Q: What does r²SCAN+rVV10 give for the N interstitial (N_i) in ordered Mg0.5Zn0.5Se (P-4m2, tetragonal) (chemically ordered alloy) (remark: the spin is unsure; a lower state may be missing)?
A: The number of unpaired electrons in the +1 charge state is 2, the number of unpaired electrons in the 0 charge state is 1, the number of unpaired electrons in the -1 charge state is 0.0, the N site-projected magnetic moment inside the PAW augmentation sphere, defect charge +1 is 0.63 μ_B and the N site-projected magnetic moment inside the PAW augmentation sphere, defect charge 0 is 0.49 μ_B.

Task: estimate the r2SCAN meta-GGA result for Nb at the In position (Nb_In) in ordered In0.5Al0.5P (P-4m2, tetragonal) (remark: the spin is unsure).
Answer: number of unpaired electrons in the +2 charge state 0.0, number of unpaired electrons in the +1 charge state 1, number of unpaired electrons in the 0 charge state 2, number of unpaired electrons in the -1 charge state 3, Nb site-projected magnetic moment inside the PAW augmentation sphere, defect charge +1 0.73 μ_B and Nb site-projected magnetic moment inside the PAW augmentation sphere, defect charge 0 1.29 μ_B

Q: What does r2SCAN meta-GGA give for the Mn interstitial (Mn_i) in Pb2ZrTiO6 (R3m, rhombohedral) (remark: a lower state may be missing)?
A: The number of unpaired electrons in the +7 charge state is 4, the number of unpaired electrons in the +4 charge state is 3, the number of unpaired electrons in the +3 charge state is 4, the number of unpaired electrons in the +2 charge state is 3, the number of unpaired electrons in the +1 charge state is 2 and the number of unpaired electrons in the 0 charge state is 1.

Task: estimate the r2SCAN meta-GGA result for the F interstitial (F_i) in ordered Hf0.5Zr0.5O2 (P-1, triclinic) (chemically ordered alloy) (remark: a lower state may be missing; the spin is unsure).
Answer: number of unpaired electrons in the -1 charge state 0.0

Task: estimate the r²SCAN+rVV10 result for Ti at the Ga position (Ti_Ga) in ordered Ga0.5Al0.5Sb (P-4m2, tetragonal) (chemically ordered alloy) (remark: the spin is unsure).
Answer: number of unpaired electrons in the +1 charge state 0.0, number of unpaired electrons in the 0 charge state 1, number of unpaired electrons in the -1 charge state 2, Ti site-projected magnetic moment inside the PAW augmentation sphere, defect charge 0 0.92 μ_B and Ti site-projected magnetic moment inside the PAW augmentation sphere, defect charge -1 1.48 μ_B

Task: estimate the r²SCAN+rVV10 result for the N interstitial (N_i) in alpha-Bi2Te3 (remark: the spin is unsure; a lower state may be missing).
Answer: number of unpaired electrons in the 0 charge state 1, number of unpaired electrons in the -1 charge state 0.0 and N site-projected magnetic moment inside the PAW augmentation sphere, defect charge 0 0.10 μ_B

Q: What does r²SCAN+rVV10 give for Li at the Mg position (Li_Mg) in ordered Mg0.75Cd0.25Te (P-43m, cubic) (chemically ordered alloy)?
A: The number of unpaired electrons in the +1 charge state is 0.0, the number of unpaired electrons in the 0 charge state is 1 and the number of unpaired electrons in the -1 charge state is 0.0.

Q: What does r2SCAN meta-GGA give for interstitial Cr in GaAl7N8 (Cm) (an ordered alloy) (remark: a lower state may be missing)?
A: The number of unpaired electrons in the -2 charge state is 4.

Task: estimate the r2SCAN meta-GGA result for Ca at the Ga position (Ca_Ga) in ordered Ga0.75Al0.25P (P-43m, cubic) (chemically ordered alloy).
Answer: number of unpaired electrons in the 0 charge state 1, number of unpaired electrons in the -1 charge state 0.0 and Ca site-projected magnetic moment inside the PAW augmentation sphere, defect charge 0 0.04 μ_B

Task: estimate the r2SCAN meta-GGA result for Au at the Y position (Au_Y) in trigonal YOF (remark: the spin is unsure).
Answer: number of unpaired electrons in the 0 charge state 0.0, number of unpaired electrons in the -1 charge state 1, number of unpaired electrons in the -2 charge state 0.0, number of unpaired electrons in the -4 charge state 0.0 and Au site-projected magnetic moment inside the PAW augmentation sphere, defect charge -1 0.48 μ_B

Task: estimate the r²SCAN+rVV10 result for Pt on Mo's site in 2H-MoTe2 (P63/mmc) (remark: the spin is unsure).
Answer: number of unpaired electrons in the +2 charge state 0.0, number of unpaired electrons in the +1 charge state 1 and Pt site-projected magnetic moment inside the PAW augmentation sphere, defect charge +1 0.04 μ_B

Q: What does r²SCAN+rVV10 give for Sn at the Se position (Sn_Se) in γ-InSe (Wyckoff 3a site, 3-fold coordinated by In, mean neighbour distance 2.65 Å)?
A: The number of unpaired electrons in the +2 charge state is 0.0.

Task: estimate the r²SCAN+rVV10 result for Cr at the Ge position (Cr_Ge) in ordered GeSe0.25S0.75 (P-1, triclinic) (ordered alloy, Wyckoff 2i, site coordination 2 S + 1 Se, d_avg = 2.48 Å).
Answer: number of unpaired electrons in the +1 charge state 3, number of unpaired electrons in the 0 charge state 4, number of unpaired electrons in the -1 charge state 5, Cr site-projected magnetic moment inside the PAW augmentation sphere, defect charge +1 2.92 μ_B, Cr site-projected magnetic moment inside the PAW augmentation sphere, defect charge 0 3.33 μ_B and Cr site-projected magnetic moment inside the PAW augmentation sphere, defect charge -1 3.58 μ_B

Task: estimate the r2SCAN meta-GGA result for the Ag interstitial (Ag_i) in alpha-BeO (remark: the spin is unsure; a lower state may be missing).
Answer: number of unpaired electrons in the +3 charge state 0.0, number of unpaired electrons in the +2 charge state 1, number of unpaired electrons in the +1 charge state 0.0 and Ag site-projected magnetic moment inside the PAW augmentation sphere, defect charge +2 0.43 μ_B

Task: estimate the r2SCAN meta-GGA result for interstitial Ru in rhombohedral BaTiO3 (R3m) (remark: the spin is unsure; a lower state may be missing).
Answer: number of unpaired electrons in the +6 charge state 2, number of unpaired electrons in the +5 charge state 3, number of unpaired electrons in the +4 charge state 4, number of unpaired electrons in the +3 charge state 3, number of unpaired electrons in the +2 charge state 2 and number of unpaired electrons in the +1 charge state 1

Task: estimate the r²SCAN+rVV10 result for Mn on Mo's site in 2H-MoSe2 (P63/mmc).
Answer: number of unpaired electrons in the 0 charge state 1, number of unpaired electrons in the -1 charge state 2 and number of unpaired electrons in the -2 charge state 3

Task: estimate the r2SCAN meta-GGA result for Li at the In position (Li_In) in ordered In0.125Al0.875N (Cm, monoclinic) (chemically ordered alloy).
Answer: number of unpaired electrons in the -1 charge state 1 and number of unpaired electrons in the -2 charge state 0.0

Task: estimate the r2SCAN meta-GGA result for the Pd interstitial (Pd_i) in ceria (CeO2) (Fm-3m, cubic) (remark: the spin is unsure; a lower state may be missing).
Answer: number of unpaired electrons in the +4 charge state 0.0, number of unpaired electrons in the +3 charge state 1, number of unpaired electrons in the +2 charge state 0.0, number of unpaired electrons in the +1 charge state 1, number of unpaired electrons in the 0 charge state 0.0 and number of unpaired electrons in the -1 charge state 1

Task: estimate the r2SCAN meta-GGA result for W at the Si position (W_Si) in zircon-type HfSiO4 (remark: the spin is unsure).
Answer: number of unpaired electrons in the +2 charge state 0.0, number of unpaired electrons in the +1 charge state 1, number of unpaired electrons in the 0 charge state 2, number of unpaired electrons in the -1 charge state 3, number of unpaired electrons in the -3 charge state 1 and number of unpaired electrons in the -4 charge state 0.0

Task: estimate the r2SCAN meta-GGA result for vanadium at the Nb position in ferroelectric LiNbO3 (R3c, rhombohedral).
Answer: number of unpaired electrons in the -3 charge state 3, V site-projected magnetic moment inside the PAW augmentation sphere, defect charge +3 -0.04 μ_B, V site-projected magnetic moment inside the PAW augmentation sphere, defect charge -1 0.93 μ_B, V site-projected magnetic moment inside the PAW augmentation sphere, defect charge -2 1.69 μ_B and V site-projected magnetic moment inside the PAW augmentation sphere, defect charge -3 2.05 μ_B

Q: What does r²SCAN+rVV10 give for interstitial B in AlSb (F-43m) (remark: the spin is unsure; a lower state may be missing)?
A: The number of unpaired electrons in the -2 charge state is 1 and the B site-projected magnetic moment inside the PAW augmentation sphere, defect charge -2 is 0.01 μ_B.

Task: estimate the r2SCAN meta-GGA result for a substitutional Bi impurity at the Al site in YAG garnet (Wyckoff 16a site, 6-fold coordinated by O, mean neighbour distance 1.92 Å).
Answer: number of unpaired electrons in the +2 charge state 0.0, number of unpaired electrons in the +1 charge state 1, number of unpaired electrons in the 0 charge state 0.0 and Bi site-projected magnetic moment inside the PAW augmentation sphere, defect charge +1 0.17 μ_B